Calculated properties

copper(II) sulfide [F-43m], anion: S; DFT-r2SCAN; energy change on hydrolysis to give H2S 0.68 eV per H₂O